{"formula": "film of Pnma SrHfO₃(010) on Fm3̄m Rh(100)", "xc": "r2SCAN+rVV10", "remark": "an idealized interface; this method failed its lab check", "inverse interface capacitance 1/C_i (ions relaxed) [m²/F]": 0.3, "excess equivalent oxide thickness Δt_eq with ions relaxed in the field [Å]": 0.1}
{"formula": "Al₃Sc(111) deposited on fluorite-type SrF₂(110)", "xc": "r2SCAN+rVV10", "interfacial separation [Å]": 2.23}
{"formula": "film of Pm3̄m Ba₃SnO(100) on Cmc2₁ K₂Se₃(010)", "xc": "r2SCAN+rVV10", "minimum interfacial distance [Å]": 3.03, "potential step due to the interface dipole [eV]": -1.97}
{"formula": "GaAs/In0.3125Al0.6875As0.4375P0.5625 on GaAs(001)", "xc": "HSE06+SOC", "conduction band offset (In₀.₃₁₂₅Al₀.₆₈₇₅As₀.₄₃₇₅P₀.₅₆₂₅ relative to GaAs) [eV]": 0.157, "valence band offset (GaAs relative to In₀.₃₁₂₅Al₀.₆₈₇₅As₀.₄₃₇₅P₀.₅₆₂₅) [eV]": 0.573, "calculated band gap E_g of GaAs [eV]": 1.304, "calculated band gap E_g of In₀.₃₁₂₅Al₀.₆₈₇₅As₀.₄₃₇₅P₀.₅₆₂₅ [eV]": 2.034}
{"formula": "Cu(111)/PtSe₂ monolayer junction", "xc": "r2SCAN+rVV10 with HSE06 band edges", "remark": "this method failed a lab check: a barrier's change between two contacts, against spectra", "n-type Schottky barrier height [eV]": 0.908, "p-type Schottky barrier height [eV]": 0.833}
{"formula": "a-Mg₀.₈Sn₀.₂O₁.₂–GaN interface", "xc": "r2SCAN", "remark": "a learned potential made the glass", "gate insulator density ρ_ins [g/cc]": 3.963, "insulator's high-frequency relative permittivity ε_∞": 3.182}
{"formula": "crystalline MoTiN₂ on top of a-ZrO₂, interfacial oxygen 2 nm⁻²", "xc": "r2SCAN", "remark": "a learned potential made the glass", "workfunction of the detached gate metal [eV]": 4.713, "unrelaxed interfacial separation energy per unit area [J m⁻²]": 3.514}
{"formula": "HfN(100)/BiOBr monolayer junction", "xc": "r2SCAN+rVV10 with HSE06 band edges", "remark": "this method failed a lab check: a barrier's change between two contacts, against spectra", "p-type Schottky barrier height [eV]": 3.998}
{"formula": "Ca₃Ti on top of a-Al₂O₃", "xc": "r2SCAN with HSE06 band edges", "remark": "a learned potential made the glass; doubtful", "p-type Schottky barrier height [eV]": 5.18}
{"formula": "junction between InₓAl₁₋ₓAs (x = 0.375) and AlAs₁₋ₓSbₓ (x = 0.5625) (substrate: InP(001))", "xc": "HSE06+SOC", "conduction band offset (AlAs₀.₄₃₇₅Sb₀.₅₆₂₅ relative to In₀.₃₇₅Al₀.₆₂₅As) [eV]": 0.227, "valence band offset (In₀.₃₇₅Al₀.₆₂₅As relative to AlAs₀.₄₃₇₅Sb₀.₅₆₂₅) [eV]": -0.358, "calculated band gap E_g of In₀.₃₇₅Al₀.₆₂₅As [eV]": 1.611, "calculated band gap E_g of AlAs₀.₄₃₇₅Sb₀.₅₆₂₅ [eV]": 1.480}
{"formula": "junction between SrZrₓTi₁₋ₓO₃ (x = 0.5) and KNbO₃ (substrate: SrZr₀.₅Ti₀.₅O₃(001))", "xc": "a dielectric-dependent hybrid+SOC", "valence band offset (SrZr₀.₅Ti₀.₅O₃ relative to KNbO₃) [eV]": -0.368, "calculated band gap E_g of SrZr₀.₅Ti₀.₅O₃ [eV]": 4.598, "calculated band gap E_g of KNbO₃ [eV]": 2.871}
{"formula": "Lu3Hf on amorphous SiO2", "xc": "r2SCAN with HSE06 band edges", "remark": "a learned potential made the glass; doubtful", "p-type Schottky barrier height [eV]": 5.916}